DFT results

HSE06@PBE predicts that WMo3Se3S3Te2 in Pm (biaxially strained by +3% in the (001) plane) has a calculated smallest direct gap of 0.978 eV.
WC predicts that SrCaO2 in P-6m2 (+1% uniaxial strain parallel to [1-100]) has a calculated smallest direct gap of 3.257 eV.
DFT-HSE06 predicts that SiGe in P6_3mc ((11-20) plane strained biaxially by -4.5%, remaining dimensions unchanged) (remark: doubtful: the gap is so narrow that the bands may be crossed or inverted) has a calculated smallest direct gap of 0.868 eV.
DFT (LDA) predicts that Hf3ZrO8 in P-42m (-3% uniaxial strain parallel to [001]) has a calculated smallest direct gap of 4.069 eV.